First-principles data

| Formula | Symmetry | Case | Theory | Remark | Result |
|---|---|---|---|---|---|
| gaseous SbHBr2 | - | name: dibromohydridoantimony | binary-encounter-Bethe (BEB) theory on G0W0 levels//ωB97X-D3(BJ) | not checked against measurements | total electron-impact ionization cross section at 70 eV 13.7 Å²; total electron-impact ionization cross section at 100 eV 12.6 Å²; total electron-impact ionization cross section at 200 eV 9.18 Å²; total electron-impact ionization cross section at 500 eV 5.04 Å²; total electron-impact ionization cross section at 1000 eV 2.97 Å² |
| Rh in place of one Si atom 4.5 Å below the Si-terminated hexagonal MoSi2(10-11) surface | - | - | r²SCAN+rVV10 on rescaled rev-vdW-DF2 geometries | the same calculation in rev-vdW-DF2 missed its lab check on pure metals | reaction energy ΔE for host + Rh(s) → Rh-substituted host + Si(s) 1.57 eV |
| amorphous In-Ga-O (In:Ga = 1:2) containing one interstitial H2 molecule | - | - | r²SCAN | a learned potential made the glass; not checked against measurements | σ(min. single-hop Ea) over void-adjacent sites (H2 migration, q = 0) 0.49 eV |
| interstitial H near the interface of GeO2 on Ge(110) | - | 0.9 Å into the amorphous GeO2 from interface 2, bonded to 1 O at charge +1, bonded to 1 O at charge -1 | HSE06 | one site in one model; includes a wider rearrangement of the stack; the H stays a proton, with its electrons on the stack's own atoms; this method missed its lab check; includes rebonding | mass-weighted distortion ΔQ (+1/-1) 16.3 amu^½ Å |
| α-cristobalite SiO2(101) with 4.9 single silanols per nm² | - | band of the Mo-Cl stretch of Cl bonded to Mo (one mode per cell) at the reacting site after the step O-MoCl3(OH)* + H2O → O-MoCl2(OH)2* + HCl (earlier: MoCl5 binds at O-H and loses Cl as HCl, then H2O replaces the grafted group's Cl with OH, releasing HCl), 1.6 nm² cell | PBEsol | such values missed their lab check in r2SCAN+rVV10; the product may have lower forms | vibrational frequency in the harmonic approximation 407 cm-1 |
| bare W(110) | - | W atom (in F4W; bonded to 4 F, and to W of the surface) of the adsorbed product of the step WF5* → WF4* + F* (earlier: WF6 dissociates at its bond to F), coverage 0.88 per nm² | r²SCAN on r²SCAN+rVV10 geometries | the product may have lower forms | ground-state q_Bader(W) 1.64 e; Bader atomic charge q(W) in the core-hole final state, hole charge counted 1.27 e; screening electrons gained by the adsorbate with the core hole (Bader count, which overstates charge transfer) 1.27 |
| m-hafnium(IV) oxide | - | Ta-S pair (TaHf–SO), charge -1, spin 1, on the O site with 3 Hf at a mean 2.08 Å, about C1 symmetry, nucleus: O with 3 Hf at 2.12 to 2.24 Å and 1 Ta at 2.16 Å, 2.16 Å from the atom with the most spin | PBEsol on HSE06 geometries | - | isotropic ¹⁷O HFCC 0.69 MHz; A_dip(¹⁷O) (A∥ = A_iso + 2A_dip) -2.69 MHz; CQ(¹⁷O) -0.93 MHz; net spin within the atom's Voronoi cell 0.082 electrons |
| Si(111), with one OH on each top Si atom | - | reaction O-H* + HfCl4 → O-HfCl3* + HCl (first ligand exchange), 1.15 nm² cell | RPBE//r²SCAN+rVV10 | r2SCAN+rVV10 missed its lab check on barriers | activation energy of the reverse step, largest rise from a minimum to a saddle 0.38 eV |
| GaAl7N8 | Cm, No. 8 | substitutional Re on the Al site (ReAl), alloy with ordered site occupancy, 4b crystallographic site with 4 adjacent nitrogen atoms, 1.89 Å away on average | HSE06 | spin-orbit coupling matters here, and is left out; less sure for a partly filled d or f shell; the host's gap may be too narrow | (3+/2+) CTL above the VBM 0.61 eV; (3+/2+) CTL below the CBM 4.61 eV; (2+/+) CTL above the VBM 2.27 eV; (2+/+) CTL below the CBM 2.96 eV; (+/0) CTL above the VBM 3.17 eV; (+/0) CTL below the CBM 2.06 eV |
| Al(C2H5)2F adsorbed on Al-terminated NiAl(100) | - | - | rev-vdW-DF2 | some starts fell apart, so it may be short-lived | shortest bond from adsorbate Al to surface Al 2.69 Å; shortest interfacial C–Al bond, adsorbate C to surface Al 2.22 Å; shortest interfacial F–Al bond, adsorbate F to surface Al 1.83 Å; longest Al–C bond in the adsorbed species 2.19 Å; longest C-C bond length in the adsorbate 1.54 Å; d(Al–F) in the adsorbate 1.89 Å |
| low-density amorphous structure of InGaZnO4 at 5.24 grams per cubic centimetre | - | O atom (neighbours Ga at 1.83 Å (which has 4 O), Zn at 1.88 Å (3 O), Zn at 1.90 Å (3 O); 3.28 Å from the defect) at an O vacancy (charge 0; the missing O was bonded to 1 In and 2 Zn; nearest metals In at 1.7 Å, Zn at 1.7 Å, Zn at 2.9 Å, Ga at 3.1 Å and Ga at 3.3 Å), broadening = 1 eV, energy calibrated to expt. ZnO peak | r²SCAN with a full core hole | not checked against measurements; a learned potential made the glass | O K-edge XAS peak cross-section (1st of 3 peaks) 1.30 Mb; oxygen K-edge photoabsorption cross section at peak 2 of 3 0.95 Mb; O K-edge XANES peak cross-section (peak 3 of 3) 0.59 Mb |
| AuAl2 | Fm-3m | Sn on Au's site | r²SCAN | not checked against measurements | solution energy of Sn relative to bulk Sn and bulk Au 1.92 eV |
| reaction Ru(C6H6)(tmm)* → Ru(tmm)* + C6H6* on Ru(0001) precovered with 10.1 H per nm² | - | 1.59 nm² cell, tmm: trimethylenemethane | harmonic transition-state theory on RPBE//rev-vdW-DF2 | the search may have missed a lower arrangement of the layer; any barrier to entering the layer is left out; DFT didn't follow the whole path; may be too fast, as any rise to the separated fragments isn't counted | log10 of the probability of reaction per impinging gas molecule at 300 °C, provided the layer does not block it -16.1 |
| wurtzite gallium mononitride | P63mc, No. 186 | H-Sn pair (H_{i}–Sn_{Ga}), total magnetic moment 0 μB for q = +2 and 1 μB for q = +1, metastable configuration at q = +2 | DD-r²SCAN | one charge is never the lowest (negative U); the pair isn't bound at some charges; one vibration describes it poorly; such barriers missed their lab check, and real ones can be far lower | classical hole capture barrier at charge +1 from the configuration coordinate diagram 1.00 eV |
| wurtzite aluminium nitride | P63mc, No. 186 | Y-C pair (YAl–CN), charge 0, spin 1/2, about C3v symmetry, nucleus: Al with 4 N at 1.89 to 1.95 Å, 7.15 Å from the atom with the most spin | HSE06 | - | ²⁷Al CQ 3.77 MHz; ηQ 0.00; net spin within the atom's Voronoi cell 0.001 electrons; integrated p spin density inside the atomic PAW sphere 0.001 electrons |
| Al2O3/cation-terminated In0.5Ga0.5As(001) | - | In atom (bonded to 1 O at 2.37 Å, 2 As at 2.77 to 2.79 Å and 1 Al at 2.79 Å; 1.4 Å from the defect's centre; 0.1 Å into the amorphous Al2O3 from the interface) at an O vacancy (charge 0; 0.8 Å into the amorphous Al2O3 from the interface) in a stack | HSE06 ΔSCF | atoms' shifts narrowly missed their lab check; one small model of the interface; the alloy is an ordered stand-in; atoms move off their sites; includes this model's interface dipole | In 3d core-level shift relative to the mean binding energy inside defect-free In0.5Ga0.5As 0.04 eV |